Task: estimate the DFT-r2SCAN result for a freestanding 0.78-nm-diameter nanowire oriented along the [001] direction of TiSi₂ in Cmcm (12 atoms per repeat, as Ti4Si8) (remark: magnetic here, unlike the bulk, perhaps spuriously).
Answer: average relaxation-induced bond strain with respect to the ideal as-cut geometry -1.1 % and largest center-to-center distance between atoms across the nanowire 7.2 Å

Q: What does DFT-r2SCAN give for a freestanding 0.59-nm-diameter nanowire oriented along the [0001] direction of Ni₂Al₃ in P-3m1 (10 atoms per repeat, as Al6Ni4)?
A: The average relaxation-induced bond strain with respect to the ideal as-cut geometry is -1.6 % and the largest center-to-center distance between atoms across the nanowire is 4.5 Å.